| Crystal | Case | Method | Remark | Result |
|---|---|---|---|---|
| amorphous In-Ga-O with In:Ga = 1:2 | O atom (bonded to 2 In and 1 Ga; 3.52 Å from the defect) at an O vacancy with one H 4.3 Å away (charge +1; as H on metal; the missing O was bonded to 1 In and 2 Ga; the metals nearest to the vacant site are Ga at 1.9 Å, In at 2.0 Å, Ga at 2.3 Å, In at 2.9 Å and Ga at 3.5 Å) | HSE06 on r²SCAN geometries | such values missed their lab check; a learned potential made the glass | nuclear quadrupole coupling constant C_Q of ¹⁷O 6.46 MHz |
| amorphous In-Zn oxide (In:Zn = 1:5) | O atom (bonded to 3 Zn; 1.62 Å from the defect) at interstitial H (charge -1; as a hydroxyl; nearest metals Zn at 2.5 Å, Zn at 2.5 Å, Zn at 2.5 Å, Zn at 2.6 Å and Zn at 3.1 Å) | LAK on r²SCAN geometries | such values missed their lab check; a learned potential made the glass; it may ionize in a larger cell; metals trap two of the electrons, and in HSE06 such forms are almost never as stable as charge +1; the sign means little, as η is near 1 | nuclear quadrupole coupling constant C_Q of ¹⁷O -3.00 MHz |
| amorphous 3:2:1 indium-gallium-zinc oxide | O atom (bonded to 2 In and 1 Ga; to 2 In and 2 Ga without the defect; 3.14 Å from the defect) at an O vacancy (charge +2; the missing O was bonded to 1 In, 2 Ga and 1 Zn; nearest metals Zn at 2.4 Å, Ga at 2.5 Å, In at 2.8 Å, Ga at 2.9 Å and Ga at 3.5 Å) | DFT (r2SCAN) | such values missed their lab check; a learned potential made the glass | nuclear quadrupole coupling constant C_Q of ¹⁷O 3.53 MHz; quadrupolar asymmetry parameter ηQ 0.26 |
| amorphous Ga-Zn-O with Ga:Zn = 5:1 | O atom (bonded to 2 Ga and 1 Zn; 3.63 Å from the defect) at interstitial H (charge +1; as a hydroxyl; nearest metals Ga at 2.3 Å, Zn at 2.4 Å, Zn at 2.8 Å, Ga at 3.0 Å and Ga at 3.3 Å) | LAK on r²SCAN geometries | such values missed their lab check; a learned potential made the glass | nuclear quadrupole coupling constant C_Q of ¹⁷O 4.88 MHz |
| amorphous Ga-Zn oxide (Ga:Zn = 2:1) | O atom (bonded to 2 Ga and 1 Zn; 3.92 Å from the defect) at an O vacancy holding two H (charge 0; as two H on metals; the missing O was bonded to 2 Ga and 1 Zn; nearest metals Ga at 1.7 Å, Ga at 1.9 Å, Zn at 2.0 Å, Zn at 3.0 Å and Ga at 3.1 Å) | HSE06 on r²SCAN geometries | such values missed their lab check; a learned potential made the glass | nuclear quadrupole coupling constant C_Q of ¹⁷O 3.34 MHz |
| amorphous 2:3:1 indium-gallium-zinc oxide | O atom (bonded to 1 In and 2 Ga; 3.66 Å from the defect) at an O vacancy holding two H (charge 0; as two H on metals; the missing O was bonded to 1 In and 2 Ga; nearest metals In at 1.9 Å, Ga at 2.0 Å, Ga at 2.5 Å, Ga at 3.2 Å and Ga at 3.6 Å) | LAK on r²SCAN geometries | such values missed their lab check; a learned potential made the glass; includes a lasting rearrangement of the glass | nuclear quadrupole coupling constant C_Q of ¹⁷O 4.42 MHz |
| amorphous 1:1:2 indium-gallium-zinc oxide | O atom (neighbours Ga at 1.93 Å (which has 4 O), Zn at 1.97 Å (3 O), Zn at 1.99 Å (4 O), Zn at 2.05 Å (4 O); 2.57 Å from the defect) at an O vacancy holding one H (charge +1; as H on metal; the missing O was bonded to 2 In and 2 Zn; nearest metals Zn at 1.7 Å, In at 2.2 Å, In at 2.5 Å, Zn at 2.7 Å and Ga at 3.2 Å) | LAK on r²SCAN geometries | such values missed their lab check; a learned potential made the glass | nuclear quadrupole coupling constant C_Q of ¹⁷O 2.64 MHz; quadrupolar asymmetry parameter ηQ 0.43 |
| amorphous In-Ga-O with In:Ga = 2:1 | O atom (bonded to 3 In and 1 Ga; 3.18 Å from the defect) at an O vacancy (charge +2; the missing O was bonded to 4 In; nearest metals In at 2.2 Å, In at 2.4 Å, In at 2.6 Å, In at 2.7 Å and In at 3.5 Å) | LAK on r²SCAN geometries | such values missed their lab check; a learned potential made the glass | nuclear quadrupole coupling constant C_Q of ¹⁷O -2.35 MHz |
| amorphous In-Zn oxide (In:Zn = 1:3) | O atom (neighbours Zn at 1.95 Å (which has 3 O), Zn at 1.98 Å (4 O), Zn at 2.10 Å (3 O), In at 2.22 Å (6 O), Zn at 2.41 Å (4 O); 2.23 Å from the defect) at an O vacancy with one H 3.7 Å away (charge -1; as H on metal; the missing O was bonded to 4 Zn; the metals nearest to the vacant site are Zn at 1.3 Å, Zn at 1.7 Å, Zn at 1.7 Å, Zn at 2.8 Å and In at 3.3 Å) | DFT (r2SCAN) | such values missed their lab check; a learned potential made the glass; it may ionize in a larger cell; metals trap two of the electrons, and in HSE06 such forms are almost never as stable as charge +1; includes a lasting rearrangement of the glass; the sign means little, as η is near 1 | nuclear quadrupole coupling constant C_Q of ¹⁷O -1.96 MHz; quadrupolar asymmetry parameter ηQ 0.82 |
| amorphous Ga-Zn-O with Ga:Zn = 1:1 | O atom (bonded to 1 Ga and 2 Zn; 2.97 Å from the defect) at an O vacancy (charge 0; the missing O was bonded to 1 Ga and 3 Zn; nearest metals Zn at 1.6 Å, Zn at 1.6 Å, Zn at 1.9 Å, Ga at 2.2 Å and Ga at 3.2 Å) | LAK on r²SCAN geometries | such values missed their lab check; a learned potential made the glass | nuclear quadrupole coupling constant C_Q of ¹⁷O 3.94 MHz |
| amorphous In-Zn-O with In:Zn = 2:1 | O atom (bonded to 3 In and 1 Zn; 3.16 Å from the defect) at an O vacancy holding one H (charge -1; as H on metal; the missing O was bonded to 2 In and 1 Zn; nearest metals In at 1.4 Å, In at 2.0 Å, Zn at 3.1 Å, Zn at 3.2 Å and In at 3.7 Å) | DFT (r2SCAN) | such values missed their lab check; a learned potential made the glass; metals trap two of the electrons, and in HSE06 such forms are almost never as stable as charge +1; includes a lasting rearrangement of the glass | nuclear quadrupole coupling constant C_Q of ¹⁷O 2.28 MHz; quadrupolar asymmetry parameter ηQ 0.27 |
| amorphous In-Ga-Zn oxide (In:Ga:Zn = 1:4:1) | O atom (bonded to 3 Ga; 2.29 Å from the defect) at interstitial H (charge +1; as a hydroxyl; nearest metals Ga at 2.4 Å, Ga at 2.4 Å, Ga at 2.8 Å, Zn at 2.9 Å and Ga at 3.0 Å) | HSE06 on r²SCAN geometries | such values missed their lab check; a learned potential made the glass | nuclear quadrupole coupling constant C_Q of ¹⁷O 5.08 MHz |
| amorphous In-Ga oxide (In:Ga = 1:5) | O atom (bonded to 1 In and 2 Ga; 2.67 Å from the defect) (the higher in coupling of 2 such) at interstitial H (charge +1; as a hydroxyl; nearest metals Ga at 2.4 Å, Ga at 2.5 Å, In at 2.5 Å, Ga at 2.7 Å and Ga at 3.3 Å) | HSE06 on r²SCAN geometries | such values missed their lab check; a learned potential made the glass | nuclear quadrupole coupling constant C_Q of ¹⁷O 6.81 MHz |
| amorphous In-Ga-O with In:Ga = 3:1 | O atom (bonded to 3 In and 1 Ga; to 2 In and 1 Ga without the defect; 3.33 Å from the defect) at interstitial H (charge -1; as a hydroxyl; nearest metals In at 2.6 Å, In at 2.6 Å, In at 2.7 Å, In at 2.7 Å and In at 3.1 Å) | LAK on r²SCAN geometries | such values missed their lab check; a learned potential made the glass; metals trap two of the electrons, and in HSE06 such forms are almost never as stable as charge +1; includes a lasting rearrangement of the glass | nuclear quadrupole coupling constant C_Q of ¹⁷O 2.09 MHz |
| amorphous 1:3:6 indium-gallium-zinc oxide | O atom (bonded to 1 In, 1 Ga and 2 Zn; 1.74 Å from the defect) at an O vacancy (charge 0; the missing O was bonded to 1 Ga and 3 Zn; nearest metals Zn at 1.7 Å, Zn at 1.7 Å, Zn at 1.9 Å, Ga at 2.1 Å and Ga at 3.3 Å) | HSE06 on r²SCAN geometries | such values missed their lab check; a learned potential made the glass | nuclear quadrupole coupling constant C_Q of ¹⁷O 3.33 MHz |
| amorphous 1:3:2 indium-gallium-zinc oxide | O atom (bonded to 1 In, 1 Ga and 2 Zn; 3.69 Å from the defect) at an O vacancy (charge 0; the missing O was bonded to 3 Ga; nearest metals Ga at 1.6 Å, Ga at 2.5 Å, Zn at 2.6 Å, Ga at 2.6 Å and Ga at 3.3 Å) | LAK on r²SCAN geometries | such values missed their lab check; a learned potential made the glass | nuclear quadrupole coupling constant C_Q of ¹⁷O 3.53 MHz |